formula & symmetry & case & method & remark & result \\
\hline
cubic Mg$_2$Pt$_6$B (magnesium platinum boride) & Fm$\bar{3}$m, cubic & - & r2SCAN+SOC & - & DOS near E$_F$ (about ±0.4 eV) 0.466 states/eV per atom \\
cubic intermetallic V$_2$CrMn & Fm$\bar{3}$m, cubic & neutral vanadium-on-Cr antisite, 32-atom supercell, referenced to the pure elements & DFT-PBEsol & - & ΔE$_f$ 0.10 eV \\
rhombohedral intermetallic Co$_5$NiCu(11$\bar{2}$0) surface & R3m, rhombohedral & 6.1 Å thick & r2SCAN+rVV10 & doubtful: it includes the strain energy of another functional's geometry & surface energy σ 2.77 J/m² \\
tetragonal intermetallic Ba$_4$Mg$_3$ & I4/mmm, tetragonal & Sr on the Ba site (4-fold site), on 1 of 20 sublattice sites & SG4 & doubtful: it includes the strain energy of another functional's geometry & substitution energy -0.01 eV \\
monoclinic Hf$_7$CrZn$_4$N$_4$ (hafnium chromium zinc nitride) & Cm, monoclinic & - & DFT-HSE06 & - & highest spin moment of any atom 2.642 Bohr magnetons \\
In2BNP2 & P3m1 & Si substituting for B, 1 in 4 & DFT (LDA) & doubtful: it includes the strain energy of another functional's geometry & substitution energy -0.33 eV \\
cubic elpasolite InKCs$_2$Cl$_6$ & - & - & DFT-HSE06 & - & volume 33.9 Å3/atom \\
tetragonal intermetallic MgPd$_3$Au$_{12}$ & P4/mmm, tetragonal & neutral N interstitial, 32-atom supercell, referenced to the pure elements & DFT-PBEsol & - & ΔE$_f$ 2.82 eV \\
CoCl3 & C2/m & Ir substituting for Co, 1 in 8 & MACE-MPA-0 (machine-learned potential) & doubtful: it includes the strain energy of another functional's geometry & substitution energy 0.22 eV \\
In3BN4 & P-43m & Si substituting for B, 1 in 8 & DFT-r2SCAN & - & substitution energy -2.18 eV \\
tetragonal intermetallic Mo$_5$Ir$_4$Ni(101) surface & P4/mmm, tetragonal & 10.8 Å thick & DFT (LDA) & - & DOS near E$_F$ (about ±0.2 eV) 0.870 states/eV per atom \\
tetragonal intermetallic Sc$_5$Ru$_4$Au(110) surface & P4/mmm, tetragonal & 9.1 Å thick & DFT-r2SCAN & - & surface energy σ 1.93 J/m² \\
cubic Mn$_6$FeGaN$_2$ (manganese iron gallium nitride) & Fm$\bar{3}$m, cubic & P on the N site, on 1 of 8 sublattice sites & HISS & - & net spin magnetisation per cell 101.1 Bohr magnetons; highest spin moment of any atom 3.721 Bohr magnetons \\
orthorhombic PtSi$_2$ (platinum silicide) & Pnnm, orthorhombic & - & GAM & - & volume 15.5 Å3/atom \\
rhombohedral MgAl$_2$SnO$_6$ (magnesium aluminum tin oxide) & R3, rhombohedral & - & OFR2 & - & effective mass of electrons 0.37 mₑ \\
GeSi15 & Pmm2 & neutral Si vacancy (site 8 of 11), 32-atom cell, Si-rich & DFT-PBEsol & - & ΔE$_f$ 3.42 eV \\